DFT-r2SCAN predicts that the recoil ejection of Si(NH2) from the surface of β-Si3N4(0001) with 6.0 NH2 and 6.0 NH per nm² (kick along the outward normal to the group Si(NH2) as a whole, which has 3 Si-N bonds to the surface and whose Si lies 2.27 Å below the highest atom, 1.50 nm² cell at 0 K) has a mean length of its Si-N bonds to the surface (before the kick) of 1.72 Å, a Si-N bond length within the group (before the kick) of 1.73 Å, a mean N-H bond length within the group (before the kick) of 1.01 Å, a group Bader charge q$_{Bader}$ before recoil of 2.31 e, a q(Si) of the kicked atom (Bader partitioning, before recoil) of 3.08 e and an average QTAIM charge of the N atoms directly bonded to it before the impulse of -2.21 e.